## Fe4Co [P-3m1]
GGA-PBEsol results
average DOS within approximately ±0.4 eV of the Fermi level: 1.428 states/eV per atom

## tetragonal YB4 [P4/mbm, #127]
TM results
average DOS within approximately ±0.4 eV of the Fermi level: 0.112 states/eV per atom

## trigonal TiPt4S3Se7 [P3m1, #156]
BEEF-vdW results
average DOS within approximately ±0.4 eV of the Fermi level: 0.244 states/eV per atom

## IrB [Pnma], (010) surface, 3.8 Å film
r²SCAN results
average DOS within approximately ±0.4 eV of the Fermi level: 0.341 states/eV per atom

## tetragonal Sr2RuNiSi2 [P-4m2, #115]
GGA-PBEsol results
average DOS within approximately ±0.4 eV of the Fermi level: 0.544 states/eV per atom
polycrystalline shear modulus in the Voigt-Reuss-Hill approximation: 30.53 GPa
isotropic Young's modulus in the Voigt–Reuss–Hill (VRH) scheme: 72.15 GPa
elastic tensor component C11: 123.9 GPa
elastic tensor component C12: 35.71 GPa
elastic tensor component C13: 20.61 GPa

## tetragonal TiV14W12 [I4/mmm, #139]
optB86b-vdW results
average DOS within approximately ±0.4 eV of the Fermi level: 1.068 states/eV per atom

## rhombohedral Nb2VB6 [R-3m, #166]
DFT-LDA results
average DOS within approximately ±0.4 eV of the Fermi level: 0.422 states/eV per atom

## cubic YScAgIn [F-43m, #216], neutral antisite Ag on the In sublattice, 32 atoms/cell
HSE results
average DOS within approximately ±0.4 eV of the Fermi level: 0.521 states/eV per atom

## V6MnIn [Pm-3]
HSE results
average DOS within approximately ±0.4 eV of the Fermi level: 0.712 states/eV per atom

## Ti5Se4 [I4/m], Cl substituting for Se, 1 in 12
DFT-LDA results
average DOS within approximately ±0.4 eV of the Fermi level: 0.750 states/eV per atom

## tetragonal Y2BiO2 [I4/mmm, #139], substitutional In on the Bi site, sublattice concentration 1/5
HSE results
average DOS within approximately ±0.4 eV of the Fermi level: 0.140 states/eV per atom

## FeCo3Ni2 [P-1]
HSE results
average DOS within approximately ±0.4 eV of the Fermi level: 0.284 states/eV per atom
spin polarization near EF: -29.40 %
maximum site-projected spin moment: 3.353 μB